Computed values

## gaseous Co(acac)(C2H4)⁻, doublet, anion of: (acetylacetonato)(ethylene)cobalt
ωB97X-D3(BJ) results
Co Hirshfeld charge: 0.02 e
Hirshfeld fragment charge q(acac): -0.49 e
Hirshfeld partial charge on the coordinated ethylene: -0.52 e
Hirshfeld spin population ρ_spin(Co): 1.19
Hirshfeld spin density on the acetylacetonate ligand: 0.01
Hirshfeld spin population of the ethene ligand: -0.21

## indium gallium zinc oxide (ZnInGaO4) (No. 160), Al interstitial (Al_i), ordered model, charge +3, no free-carrier scattering, 1e20 defects/cm³
PBEsol (partly with r2SCAN force constants) + T-matrix and Boltzmann transport results
remark: the same calculation in r2SCAN missed its lab check on dopants that give free carriers; the defect's scattering is probably a little low; the real, disordered material conducts heat much less well
mean phonon scattering rate at 0.5 THz due solely to defect-induced IFC changes: 0.14 ns⁻¹
mean phonon scattering rate at 1 THz due solely to defect-induced IFC changes: 2.9 ns⁻¹
mean phonon scattering rate at 1.5 THz due solely to defect-induced IFC changes: 78 ns⁻¹
mean phonon scattering rate at 2 THz due solely to defect-induced IFC changes: 120 ns⁻¹
mean phonon scattering rate at 3 THz due solely to defect-induced IFC changes: 130 ns⁻¹
mean phonon scattering rate at 4 THz due solely to defect-induced IFC changes: 130 ns⁻¹

## aqueous cleavage of the Si-O bond of Si(C(CH3)3)(OH)2-OSiH3 (a cluster model of a low-k film or a silane's monolayer) by acid hydrolysis with H3O⁺, 3 further explicit waters, etchant at 1 mol/L, associative path
ωB97M-V/C-PCM//B3LYP-D4 results
remark: this method missed its lab check; probably too high, as the hydronium must stay beside the bond
G(reactant complex) − G(separated reactants) at 25 °C: 31.3 kJ mol⁻¹
Gibbs activation energy ΔG‡ of TS1 measured from the separate reactants (2 H transfers with formation of the Si-O bond, 25 °C): 108.1 kJ mol⁻¹
G(adduct intermediate) − G(separated reactants) at 25 °C: 91.3 kJ mol⁻¹
Gibbs free energy change from the separated reactants to the product complex at 25 °C: 54.3 kJ mol⁻¹

## fully strained Al0.25Ga0.75N epilayer on GaN(0001), Al atom (bonded to 4 N at 1.89 to 1.91 Å; 3.9 Å from the defect's centre; 1.6 Å into the Al0.25Ga0.75N from the interface at the Ga face (0001) of GaN) at interstitial H (charge +1; 0.2 Å into the Al0.25Ga0.75N from the interface at the Ga face (0001) of GaN) in a stack
HSE06 results
remark: one small model of the interface; the alloy is an ordered stand-in
ground-state IAO charge of Al: 1.08 e

## OH-terminated α-cristobalite SiO2(101) with 4.9 OH nm⁻² as single silanols, reaction O-BEt2* + NH3 → O-BEt(NH2)* + C2H6 (co-reactant's ligand exchange; following O-H* + BEt3 → O-BEt2* + C2H6; the grafted B is bonded to one O of the surface), 1.63 nm² cell
transition-state theory on HSE06-D3(BJ)//r2SCAN+rVV10 with a CCSD(T) cluster correction results
remark: r2SCAN+rVV10 missed its lab check on barriers
log_10 r for barrier crossing from the gas phase (r in s⁻¹ per unoccupied site, p = 1 Torr, T = 100 °C): -10.7
log_10 r for barrier crossing from the gas phase (r in s⁻¹ per unoccupied site, p = 1 Torr, T = 200 °C): -8.2
log_10 r for barrier crossing from the gas phase (r in s⁻¹ per unoccupied site, p = 1 Torr, T = 300 °C): -6.6
log_10 r for barrier crossing from the gas phase (r in s⁻¹ per unoccupied site, p = 1 Torr, T = 400 °C): -5.4
common logarithm of the rate coefficient in s⁻¹ for reaction from the adsorbed state at T = 100 °C: -10.4
common logarithm of the rate coefficient in s⁻¹ for reaction from the adsorbed state at T = 200 °C: -5.7

## silicon carbodiimide nitride (Si2CN4) (No. 41), Ru-for-Si substitution (RuSi)
DD-RSH-CAM results
zero-phonon line energy E_ZPL for capture of an electron by the defect with charge 0: 4.14 eV
d_FC (electron capture, initial charge state 0): 1.12 eV
avg. phonon energy (e⁻ capture at q = 0): 107 meV
classical energy barrier to non-radiative electron capture by the defect in charge state 0: 2.05 eV
PL band maximum ħω_max for radiative capture of a CBM electron in charge state 0: 3.02 eV
free-to-bound emission linewidth at 300 K (electron capture in charge state 0): 0.83 eV

## Eu-doped tetragonal (P42/nmc) HfO2 with Eu on 18.8% of cation sites and compensating vacancies on 4.69% of O sites, stress-free, one quasi-random Hf26Eu6O61 cell
r2SCAN+rVV10 results
remark: the tetragonal cell is distorted, and is tetragonal only on average; nearer to cubic than to tetragonal
effective coordination number of europium: 7.4
mean Eu bond length: 2.367 Å
effective coordination number of hafnium: 6.7
mean Hf bond length: 2.135 Å
effective coordination number of oxygen: 3.4
mean O bond length: 2.160 Å

## metathesis reaction Al(CH3)2Cl + SiF4 → Al(CH3)ClF + SiF3CH3 in the gas phase
ωB97M-V//ωB97X-D3(BJ) results
remark: not checked against measurements
ΔH_r(T = 298 K): -57.3 kJ mol⁻¹
Gibbs free energy change for the reaction at 100 °C and 1 bar: -61.7 kJ mol⁻¹
Gibbs free energy change for the reaction at 200 °C and 1 bar: -63.3 kJ mol⁻¹
Gibbs free energy change for the reaction at 300 °C and 1 bar: -64.8 kJ mol⁻¹
Gibbs free energy change for the reaction at 400 °C and 1 bar: -66.4 kJ mol⁻¹

## a parallel bilayer of CdI2-type ZnBr2 on ZrS2 midway between AbC AbC and AbC BcA stacking, sites lettered from the bottom, anions in capitals, strained to a common lattice
HSE06-D3(BJ) on r2SCAN+rVV10 geometries results
remark: not checked against measurements
Δφ (electrostatic potential in vacuum, above minus below): 55.7 mV

## bare β-Ga2O3 (010) surface, reacted GeH4 (split into GeH3 (on O) and H (on Ga)), coverage 0.73 per nm²
r2SCAN on r2SCAN+rVV10 geometries results
remark: the surface is metastable, as it has a lower form; other products may be lower
vacuum level (VL) shift due to the adsorbate, referenced to the adsorbate-free surface: -0.36 eV

## nickel (Ni) (No. 225), Br interstitial (Br_i), ferromagnetic, under 1 bar of Br2, if no compound forms
RPBE results
remark: not checked against measurements; the small cell strains the interstitial, raising its energy
log₁₀ solubility of Br (Br/host atomic ratio) at 100 °C: -88.9
log₁₀ solubility of Br (Br/host atomic ratio) at 400 °C: -51.1
log₁₀ solubility of Br (Br/host atomic ratio) at 800 °C: -33.5

## H interstitial near the Si3N4/GaN(1-100) interface, 3.4 Å into the amorphous Si3N4 from interface 2, bonded to 1 N at charge +1, bonded to 1 Si at charge -1
r2SCAN results
remark: one site in one model; the H stays a proton, with its electrons on the stack's own atoms; not converged with the cell's size; the same calculation in HSE06 missed its lab check
effective electron correlation energy, U_eff, of the defect in charge state 0: -3.77 eV

## adsorbed W monomer on C-modified Pt(111) (¼ ML C)
transition-state theory on PBEsol with r2SCAN+rVV10's prefactor results
remark: not checked against measurements; the added element's arrangement is assumed
k_hop per path along the easiest direction (T = 25 °C): 7.5e-15 s⁻¹
k_hop per path along the easiest direction (T = 100 °C): 1.9e-09 s⁻¹
k_hop per path along the easiest direction (T = 250 °C): 0.0028 s⁻¹
k_hop per path along the easiest direction (T = 400 °C): 7.4 s⁻¹

## rhombohedral LaAlO3 (R-3c), Ti on Al's site
r2SCAN with HSE06 band edges results
remark: less sure for a partly filled d or f shell; r2SCAN misplaces the host's 4f levels; a charge may not be stable; the host's gap may be too narrow; this method missed its lab check
(0/-1) charge transition level above the VBM: 5.24 eV
(0/-1) charge transition level below the CBM: 0.08 eV

## In-Ga-Zn oxide (amorphous, 10:1:1 metal atomic ratio), H atom (of a hydroxyl; nearest O at 0.970 and 2.13 Å; its O has In at 2.16 Å (which has 6 O), In at 2.22 Å (5 O), In at 2.46 Å (6 O)) at interstitial H (charge +1; as a hydroxyl; nearest metals In at 2.5 Å, In at 2.6 Å, In at 2.6 Å, In at 2.8 Å and In at 3.1 Å)
r2SCAN results
remark: such values missed their lab check, which had only other elements; a learned potential made the glass; includes a lasting rearrangement of the glass
C_Q (e²qQ/h) of ²H: 0.284 MHz
quadrupolar asymmetry: 0.04

## zinc-blende ZnTe, F-for-Te substitution (FTe), charge +1, F relaxed off the site
PBEsol results
minimum principal value of the onsite force-constant tensor Φ_ii of the fluorine atom: 1.2 eV/Å²
F self-force constant in the principal direction of intermediate stiffness: 2.7 eV/Å²
maximum principal value of the onsite force-constant tensor Φ_ii of the fluorine atom: 7.6 eV/Å²

## CHCHCC adsorbate on Rh(100)
rev-vdW-DF2 results
shortest C–Rh bond length between adsorbate and surface: 2.01 Å
longest intra-adsorbate C-C bond length: 1.46 Å
r(C–H) within the adsorbate: 1.10 Å

## a-Ga-Zn-O (cation ratio Ga:Zn = 1:5), O atom (of those within 4 Å) whose 1s level changes most at an O vacancy (charge +2)
HSE06 on r2SCAN geometries results
remark: such values missed their lab check; a learned potential made the glass; some sites include a lasting rearrangement of the glass
mean abs(C_Q) of ¹⁷O over 29 sites: 3.28 MHz
¹⁷O NMR quadrupolar coupling magnitude abs(C_Q), lowest of 29 sites: 0.90 MHz
maximum magnitude of the ¹⁷O quadrupolar coupling constant C_Q over 29 sites: 5.62 MHz
standard deviation (1σ) of the magnitude of the ¹⁷O quadrupolar coupling constant C_Q over 29 sites: 1.26 MHz
unsigned ¹⁷O QCC (C_Q), avg. of the 5 O(1 Ga, 2 Zn) sites: 4.80 MHz
unsigned ¹⁷O QCC (C_Q), avg. of the 12 O(1 Ga, 3 Zn) sites: 3.03 MHz

## 4H-silicon carbide, Mg–Sc defect pair (MgSi–ScSi), in its lowest form at each charge
DD-r2SCAN results
remark: the spin is unsure; not checked against measurements
(0/-1) charge transition level above the VBM: 0.82 eV
dε(0/-1)/dP, referenced to the VBM: -1 meV/GPa
pressure coefficient of the (0/-1) transition level relative to the conduction band, as depth below the CBM: 4 meV/GPa

## HfZrO4 (Pc), N on O's site, on the O site with 2 Hf + 2 Zr neighbours at a mean 2.19 Å, net spin 1 μB at charge 0 and 0 μB at charge -1, in a metastable form at charge 0
DD-r2SCAN results
remark: one charge is never the lowest (negative U)
mass-weighted structural difference ΔQ = (Σ m_i ΔR_i²)^½ between charge states 0 and -1: 2.99 amu^½ Å
largest atomic displacement between the 0 and -1 charge states: 0.12 Å

## adsorbed zinc cluster of 3 atoms on single-layer MoS2, lowest flat-lying form
r2SCAN+rVV10 results
shortest intracluster Zn–Zn distance: 2.62 Å
distance to the nearest surface S atom: 2.87 Å
sum of the Bader charges of the cluster atoms: 0.43 e
μ_spin(cluster), Hirshfeld: 0.0 μ_B
E_adh (vs. isolated cluster at its as-adsorbed geometry, positive if bound): 0.97 eV

## B1 magnesia, B-for-Mg substitution (BMg), charge -1, C4v symmetry, atom: the defect's B, with 1 O as neighbours
r2SCAN results
largest eigenvalue of the on-site force-constant matrix (all other atoms held fixed): 25.9 eV/Å²
self-force constant along the middle principal axis with the rest of the lattice frozen: 8.40 eV/Å²
minimum principal value of the onsite force-constant tensor Φ_ii (all other atoms clamped): 8.17 eV/Å²

## a-In-Zn-O (cation ratio In:Zn = 5:1), O atom (neighbours In at 2.05 Å (which has 4 O), In at 2.07 Å (5 O), In at 2.11 Å (5 O); 2.75 Å from the defect) at an O vacancy (charge 0; the missing O was bonded to 3 In; nearest metals In at 1.9 Å, In at 2.5 Å, In at 2.5 Å, In at 3.1 Å and In at 3.3 Å), 1 eV broadening, energy scale calibrated to ZnO's measured peak
r2SCAN with half a core hole results
remark: such values missed their lab check; a learned potential made the glass; it may ionize in a larger cell
5th peak energy in O K-XANES (of 5 peaks): 545.7 eV

## interstitial C near the interface of SiO2 on 4H-SiC(1-100), 1.0 Å into the amorphous SiO2 from interface 1, bonded to 1 C + 1 O at charge +2, bonded to 1 O at charge -2
TASK results
remark: one site in one model; includes a wider rearrangement of the stack; its rebonding leaves an atom further out short of a bond; the same calculation in HSE06 missed its lab check
(+1/0) charge transition level above the VBM of 4H-SiC: 1.12 eV
(0/-1) charge transition level above the VBM of 4H-SiC: 2.60 eV